{"formula": "TlAcO3", "sg": "P21/m", "xc": "DFT (r2SCAN)", "effective mass of electrons [m0]": 0.44}
{"formula": "YZn3As3", "sg": "Ama2", "xc": "DFT (r2SCAN)", "avg. Bader vol. (Y) [Å3]": 15.6, "avg. Bader vol. (Zn) [Å3]": 15.6, "avg. Bader vol. (As) [Å3]": 28.8}